With PBEsol on r2SCAN+rVV10 geometries, we obtain for a proton bound to O at the head-to-tail 90° domain wall on (101) in tetragonal PbTiO3 (charge +1, defect at (0.5, 0, 0.5) of the non-polar parent's cell, one defect per 89 Å² of wall) (remark: not checked against measurements; the periodic cell distorts the wall's potential step; uncorrected for its images' field, which can attract the wall) a domain-wall binding energy of the defect (positive = bound) of 0.109 eV and an absolute value of the defect energy difference between the two domains of 0.000 eV. Calculations on a neutral N atom on C's site in 4H-SiC(000$\bar{1}$) covered with H (0.98 nm² cell) with r2SCAN+rVV10 (remark: this method missed its lab check; its electronic state is in doubt) yield a segregation energy from the fifth atomic layer to the top atomic layer (negative if favourable) of 0.66 eV. With DFT (r2SCAN), we obtain for a F–vacancy defect pair (F$_\text{C}$–V$_\text{C}$) in 4H-carborundum (P6$_3$mc, #186) (4H polytype, charge +1, Cs symmetry, atom: the defect's F, with 1 Si as neighbours) a highest local vibrational mode (LVM) frequency with only this atom allowed to move of 595 cm⁻¹, a middle principal Einstein frequency of the atom with the rest of the lattice held fixed of 262 cm⁻¹ and an Einstein wavenumber along the softest principal axis (all other atoms fixed) of 160 cm⁻¹. With optB88-vdW//rev-vdW-DF2, we obtain for the SiCl$_2$* → SiCl* + Cl* step on the Si-terminated RhSi(011) slab (MnP prototype, axes b < a < c) (remark: not checked against measurements) a reaction energy relative to isolated adsorbed species, without coadsorbate interactions of -0.05 eV. Calculations on an O atom (bonded to 3 In and 1 Ga; to 2 In and 1 Ga without the defect; 2.70 Å from the defect) at an O vacancy (charge +2; the missing O was bonded to 4 In and 1 Ga; nearest metals Ga at 2.2 Å, In at 2.2 Å, In at 2.4 Å, In at 2.5 Å and In at 2.6 Å) in non-crystalline In-Ga oxide of metal composition In:Ga = 3:1 with DFT (r2SCAN) (remark: not checked against measurements; a learned potential made the glass; includes a lasting rearrangement of the glass; without the cell's charged background, about 0.2 eV higher per unit of positive charge; with the core hole its sign may differ) yield an initial-state O 1s binding energy relative to the average for oxygen in the defect-free film of 0.63 eV and an O 1s binding energy shift without final-state effects, relative to the same atom in the absence of the defect of 0.39 eV. Calculations on one Ar atom in amorphous-phase Al$_3$O$_3$N (at one cell's bottleneck, in a ring of 5 Al, 1 N and 4 O atoms, centred 1.76 Å from the nearest atom of the undisturbed glass, closest contact Ar to O 2.42 Å) with rev-vdW-DF2 on r2SCAN+rVV10 geometries (remark: not checked against measurements; a learned potential made the glass; bonds of the glass change) yield an overall permeation barrier along the optimal minimum-energy path (MEP) through the glass, referenced to the isolated gas species of 4.89 eV and a diffusion energy barrier ΔE$_{diff}$ (top of the easiest pathway through the glass, with the lowest-energy site as zero) of 3.26 eV. Calculations on BCl$_3$ on amorphous HfO$_2$ with 6.7 OH/nm² (coverage 0.84 per nm², intact) with rev-vdW-DF2//r2SCAN+rVV10 (remark: not checked against measurements; one small patch, and a learned potential made the glass; a bond of the surface opens) yield an E$_{slab}$+ads − E$_{slab}$ − E$_{ads}$,free of -1.99 eV. Calculations on an In atom (bonded to 6 O; 3.55 Å from the defect) at an O vacancy holding two H (charge 0; as two H on metals; the missing O was bonded to 3 In and 1 Ga; nearest metals Ga at 1.9 Å, In at 2.3 Å, In at 2.6 Å, In at 2.6 Å and Ga at 3.3 Å) in amorphous 2:1:2 indium-gallium-zinc oxide with LAK on r2SCAN geometries (remark: such values missed their lab check, which had only other elements; a learned potential made the glass) yield a QCC C_Q for In-115 of -82 MHz. Calculations on the etch step *NbBr + *Br → NbBr2(g) (the Nb is an adatom, and takes Br from the terrace) on Nb(110) + 0.8 Br nm⁻² (terrace) (1.23 nm² cell) with RPBE//r2SCAN+rVV10 (remark: not checked against measurements; its electronic state is in doubt; the open-shell product is less sure) yield an energy of reaction with the products at infinite separation of 4.21 eV. Calculations on the Mn–Mo pair (neutral atoms, isolated) (lowest electronic state found, spin-unrestricted) with scalar-relativistic r2SCAN yield a net number of unpaired spins at a separation of 0.6 Å of 3, a net number of unpaired spins at a separation of 0.7 Å of 1, a net number of unpaired spins at a separation of 0.8 Å of 1, a net number of unpaired spins at a separation of 0.9 Å of 1, a net number of unpaired spins at a separation of 1 Å of 1 and a net number of unpaired spins at a separation of 1.1 Å of 1. With RPBE//rev-vdW-DF2, we obtain for SiCl$_3$N(CH$_3$)$_2$ adsorbate on Mo$_3$Si(110), Si-terminated (remark: the same calculation in rev-vdW-DF2 missed its lab check; an adsorbed state has a lower form, perhaps behind a barrier) a chemisorption or physisorption energy (negative if bound) of 0.50 eV and a formation energy, gas references CH$_4$, NH$_3$, SiH$_4$, HCl and H$_2$ of 0.31 eV. With DFT (r2SCAN), we obtain for a C–C defect pair (C$_\text{N}$–C$_\text{Si}$) in β-trisilicon tetranitride (P6$_3$/m, #176) (charge +2, C1 but nearly Cs symmetry, local vibrational mode: the highest of 3, shared by the defect's C and C) a harmonic vibrational wavenumber of 1341 cm⁻¹ and a harmonic wavenumber for ¹²C → ¹³C isotopic substitution at both C sites of the defect of 1299 cm⁻¹. With DFT (r2SCAN), we obtain for a Ta–vacancy defect pair (Ta$_\text{Ti}$–V$_\text{Ti}$) in C54 titanium disilicide (Fddd, #70) (in the lowest form on its migration path) (remark: a rival form or path lies close; not checked against measurements) a relaxation volume ΔV$_{rel}$ of -2.3 Å^3. With ωB97M-V/SMD//B3LYP-D4, we obtain for the oxidation of SiH$_2$F–GeH$_3$ (SiGe model cluster) at the Si–Ge bond by CH3COOOH(aq) (3 further explicit waters, etchant at 1 mol/L, multistep oxidation) (remark: this method missed its lab check; ωB97M-V's barriers for Ge and SiGe are far above those from measured etch rates) an activation free energy at 25 °C (largest rise from the reactants or any earlier minimum) of 73.2 kJ/mol, a log10 of the per-bond transition state theory rate in s⁻¹ at 25 °C in 1 M etchant of 0.0 and a log_10 of the per-bond second-order Eyring rate constant (M⁻¹ s⁻¹) at 25 °C in the dilute limit of 0.0. Calculations on Si-doped anatase TiO$_2$ (4 Si replacing Ti per 8 f.u.) (one quasi-random cell, stress-free, space group P2221) with r2SCAN+rVV10 (remark: not checked against measurements) yield a mean Si–X distance (X = bonded atom) of 1.793 Å, a Si effective coordination number of 5.9, a mean Ti–X distance (X = bonded atom) of 1.922 Å and a Ti effective coordination number of 5.9. With r2SCAN+rVV10, we obtain for one H2O molecule in amorphous Si4O5N2 (at one cell's bottleneck, in a ring of 8 Si, 4 N and 4 O atoms, centred 1.59 Å from the nearest atom of the undisturbed glass, closest contact H to O 1.38 Å, at the transition state) (remark: a learned potential made the glass; for the intact gas, which may also react with the glass) a Bader charge q$_{mol}$ of the molecule of -0.06 e, a bond length (maximum over the molecule's bonds) of 1.015 Å, a largest atomic displacement u$_{max}$ (glass atoms only) of 0.68 Å and a deformation energy of the glass of 2.33 eV. Calculations on the elementary step *CH$_3$C(O)$_2$CHC(CH$_3$)O → *acac + *O over Rh(111) (acac: acetylacetonate) with harmonic transition-state theory on r2SCAN+rVV10//rev-vdW-DF2 (remark: the same calculation in rev-vdW-DF2 missed its lab check on barriers; the slab's lower magnetic state isn't used) yield a log10(k$_1$/s⁻¹), forward step, T = 200 °C of 11.4, a log10(k$_1$/s⁻¹), forward step, T = 300 °C of 11.5, a log10(k$_1$/s⁻¹), forward step, T = 400 °C of 11.6 and a log10 k$_b$ (s⁻¹ per site, unit coverages) at 300 °C of 2.9. With DFT (r2SCAN), we obtain for a Ga atom (bonded to 4 O; 3.98 Å from the defect) at an O vacancy (charge 0; the missing O was bonded to 1 In, 1 Ga and 2 Zn; nearest metals In at 1.7 Å, Ga at 1.7 Å, Zn at 2.4 Å, Zn at 2.8 Å and In at 3.6 Å) in amorphous InGaZnO4 (remark: not checked against measurements; a learned potential made the glass; with the core hole its sign may differ) an initial-state Ga 1s binding energy relative to the average for gallium in the defect-free film of 0.01 eV and a Ga 1s binding energy shift without final-state effects, relative to the same atom in the absence of the defect of -0.05 eV. With rev-vdW-DF2, we obtain for an antiparallel bilayer of WSe2 sliding from AbA BaB to AbA CbC stacking (sites lettered from the bottom, anions in capitals) (remark: not checked against measurements; sensitive to the choice of valence shells) an E$_b$ per unit area between layers stacked AbA BaB of 22.90 meV/Å², an energy barrier for sliding out of AbA BaB stacking of 29.89 meV per unit cell, an interlayer sliding barrier per unit area starting from the AbA BaB configuration of 3.171 meV/Å², an activation barrier E$_a$ along the sliding path from AbA CbC stacking of 3.38 meV per unit cell and an interlayer τ$_{max}$ (sliding from AbA BaB) of 644 MPa. Calculations on a S interstitial defect (S$_\text{i}$) in Al$_3$Sc (scandium trialuminide) (Pm$\bar{3}$m, #221) (most stable site, S next to 5 Al, host Al displaced off the lattice sites) with DFT (r2SCAN) yield a minimum S-Al distance of 2.21 Å and a distance from S to the nearest ideal Al lattice site (vacant) of 0.91 Å. With ωB97M-V//r2SCAN+rVV10, we obtain for the reaction C-H* + RuO4 → C-(RuO4·H)* on a-SiO$_2$ with a Si-CH$_3$ coverage of 4.1 nm⁻² (1.45 nm² cell) (remark: r2SCAN+rVV10 missed its lab check on barriers; a lower, reacted state exists; may include the release of crowding strain; one patch of a glass that a learned potential made; the slab may have a lower form) a ΔE‡ (from the adsorbed state) of 1.36 eV. Calculations on Ag$_2$ScAl (Fm$\bar{3}$m, #225) with DFT (PBEsol) (remark: not checked against measurements) yield a dimensionless electron–phonon coupling λ$_{el}$-ph of 0.339, a transport electron-phonon coupling constant λ$_{tr}$ of 0.368 and an ω$_{log}$ of 11.1 meV. Calculations on an isolated pair of neutral Cr and Br atoms (lowest electronic state found) with scalar-relativistic r2SCAN yield an energy of the second-lowest electron configuration found relative to the lowest at r = 0.25 Å of 0.53 eV, an energy of the second-lowest electron configuration found relative to the lowest at r = 0.3 Å of 0.94 eV, an energy of the second-lowest electron configuration found relative to the lowest at r = 0.35 Å of 0.42 eV, an energy of the second-lowest electron configuration found relative to the lowest at r = 0.4 Å of 0.40 eV, an energy of the second-lowest electron configuration found relative to the lowest at r = 0.45 Å of 0.03 eV and an energy of the second-lowest electron configuration found relative to the lowest at r = 0.5 Å of 0.33 eV. With DFT (r2SCAN), we obtain for the Σ3 [1$\bar{1}$0] (55$\bar{1}$)/(117) asymmetrical tilt grain boundary in bcc tungsten a largest interstitial void radius, measured to the nearest nucleus of 2.17 Å.